First-principles data

Al2O3/GaN(0001) interface, Al atom (bonded to 5 O at 1.81 to 1.98 Å; 2.3 Å from the defect's centre; 2.2 Å into the amorphous Al2O3 from the interface at the Ga face (0001) of GaN) at an O vacancy (charge +2; 1.1 Å into the amorphous Al2O3 from the interface at the Ga face (0001) of GaN) in a stack by PBEsol ΔSCF on HSE06 geometries (remark: atoms' shifts narrowly missed their lab check; one small model of the interface; the glass has partly ordered; includes a wider rearrangement of the stack; the frozen core made Al's shifts 12% off in test molecules) -> core-level Al 2p binding-energy shift (relative to the same atom without the defect) 0.53 eV, initial-state part of the Al 2p shift (relative to the same atom without the defect) 0.51 eV, final-state (screening) part of the Al 2p shift (relative to the same atom without the defect) 0.02 eV
the gas-phase protolysis MoOCl3 + HN(CH3)2 → MoO(N(CH3)2)Cl2 + HCl by PW6B95-D3(BJ)//ωB97X-D3(BJ) (remark: the same calculation in ωB97M-V missed its lab check on transition metals' reaction enthalpies) -> reaction enthalpy at 298 K -1.7 kJ/mol
diffusion of the interstitial H along the (10-12) twin boundary in WC-type TaN by RPBE (remark: not checked against measurements) -> migration barrier (along [1-210]) 0.57 eV, migration barrier (along [10-1-1]) 2.29 eV, migration barrier in the easiest direction minus the bulk's -1.33 eV, migration barrier in the easiest direction minus the bulk's, plus the segregation energy -2.54 eV
tetragonal STO, Al_Ti, net spin moment: 1 μB for charge 0, 0 μB for charge -1 by HSE (remark: one charge is never the lowest (negative U); depends on the cell's size; may include a distortion of the host itself; from an extrapolated curve; such barriers missed their lab check, and real ones can be far lower) -> Marcus capture barrier (electron capture at charge 0) 0.93 eV, classical capture barrier from the configuration-coordinate curves (hole capture at charge -1) 0.12 eV, Marcus capture barrier (hole capture at charge -1) 0.13 eV
Sc in place of one Co atom 0.9 Å below the Co/Si-terminated CoSi(100) surface, Sc relaxes off the site by rev-vdW-DF2 (remark: this method missed its lab check on pure metals; the clean slab may be magnetic) -> substitution energy (Sc taken from solid Sc, Co returned to ferromagnetic solid Co) -0.41 eV
Cl at the Σ17 (530)[001] symmetric tilt grain boundary in bcc W, substituting for W, 1.14 solute atoms per nm² by PBEsol + Landauer transport (remark: the same calculation in r2SCAN missed its lab check on pure metals' clean boundaries; may not be converged) -> specific resistance added to the clean boundary's -0.030 fΩ m², specific resistance 1.36 fΩ m², mean electron reflection probability 55.7 %, Landauer conductance per area 0.4086 ×10¹⁵ S/m²
amorphous phase of In-Ga-Zn-O with 1:1:2 cation stoichiometry, O atom (neighbours Zn at 1.91 Å (which has 4 O), Zn at 2.05 Å (5 O), In at 2.16 Å (5 O), In at 2.42 Å (5 O); 2.99 Å from the defect) at an O vacancy holding two H (charge 0; as two H on metals; the missing O was bonded to 2 In and 2 Zn; nearest metals Zn at 1.8 Å, In at 2.2 Å, In at 2.4 Å, Zn at 2.6 Å and Ga at 3.3 Å) by r²SCAN (remark: not checked against measurements; a learned potential made the glass; with the core hole its sign may differ) -> initial-state O 1s binding-energy shift (relative to its element's mean in the defect-free film) -0.54 eV, initial-state O 1s binding-energy shift (relative to the same atom without the defect) 0.39 eV
monoclinic hafnia, Ti_Hf-Sr_Hf pair, charge -1, spin 1/2, about C1 symmetry, nucleus: Hf with 7 O at 2.02 to 2.30 Å, 2.13 Å from the atom with the most spin by r²SCAN on HSE06 geometries (remark: this charge is never the stable one; the isotropic part lacks core polarization) -> isotropic ¹⁷⁷Hf hyperfine coupling a -12.8 MHz, axial ¹⁷⁷Hf hyperfine coupling b (A∥ = a + 2b) 0.65 MHz
w-ZnO:Mn with Mn at 25% of cation sites, zero stress, one Zn36Mn12O48 special quasirandom structure (SQS) by r²SCAN+rVV10 (remark: an electronic state is unsure) -> mean Bader charge of Zn 1.28 e, mean Bader charge of Mn 1.43 e, mean Bader charge of O -1.32 e
Zn substituting for one Si atom in the top layer of the Ni/Si-terminated NiSi(010) surface, c > a > b cell setting by rev-vdW-DF2 -> height of Zn above the clean surface's top atoms 0.19 Å, displacement of Zn from the lattice site 0.23 Å, distance from Zn to the nearest Ni 2.44 Å, distance from Zn to the nearest Si 2.73 Å, Bader charge of Zn 0.23 e, largest displacement of a host atom 0.10 Å
outward diffusion of F at the Mo/Si-terminated tetragonal MoSi2(110) surface, the most weakly bound atom of an adsorbed layer of 9.3 F atoms/nm² (5 per cell), with the others left on the surface, from its most stable site 2.15 to 4.3 Å deep to that on the surface by r²SCAN+rVV10 on rescaled rev-vdW-DF2 geometries (remark: not checked against measurements; metastable, as a structure with a displaced host atom lies lower; a lower route may have been missed; the saddle leads to a state with another adatom moved; not the effective barrier, as the route passes a lower minimum that would trap the atom) -> energy of the saddle point relative to the starting site (without zero-point energy) 0.02 eV
bare amorphous Al2O3, surface Al atom (bonded to 5 O; 2.4 Å below the adsorbate-free surface's top heavy atom) beside reacted BCl3 (split into BCl2 (on Al and O) and Cl (on Al)), coverage 0.90 per nm² by r²SCAN+rVV10 (remark: one small patch, and a learned potential made the glass; other products may be lower) -> shortest bond length Al-O 1.81 Å, longest bond length Al-O 1.88 Å
yttrium and tungsten co-doped Hf0.5Zr0.5O2, antipolar orthorhombic phase (Pbca), at 6.25% and 3.12% of cation sites, respectively, zero stress, one Zr15Hf14Y2WO64 special quasirandom structure (SQS) by DFT-LDA (remark: not checked against measurements) -> energy relative to the polar Pca21 phase -16.0 meV per formula unit
amorphous In-Ga-Zn oxide (In:Ga:Zn = 1:3:2), O atom (bonded to 2 Ga and 1 Zn; 2.73 Å from the defect) at an O vacancy with one H 2.5 Å away (charge -1; as H on metal; the missing O was bonded to 2 In, 1 Ga and 1 Zn; the metals nearest to the vacant site are In at 1.8 Å, In at 1.9 Å, Ga at 2.3 Å, Zn at 2.5 Å and Zn at 3.7 Å) by LAK on r²SCAN geometries (remark: such values missed their lab check; a learned potential made the glass; metals trap two of the electrons, and in HSE06 such forms are almost never as stable as charge +1) -> quadrupole coupling C_Q of ¹⁷O -3.30 MHz
cubic Au (gold) [Fm-3m], Cl at a vacancy trap site, Cl in 12-fold Au coordination by r²SCAN (remark: not checked against measurements; the small cell strains the interstitial, raising its energy) -> binding energy of interstitial Cl to the vacancy (positive if they attract, without zero-point energy) 2.44 eV, binding energy of interstitial Cl to the vacancy (positive if they attract, with zero-point energy) 2.46 eV
Ni at the Σ7 (0001) twist boundary in hexagonal close-packed Ru, preferred segregation site, areal solute density 1/1.33 nm⁻² by r²SCAN -> shortest Ni-Ru distance from the solute 2.46 Å, Bader charge of the Ni solute 0.00 e, Voronoi volume of the Ni solute 13.9 Å³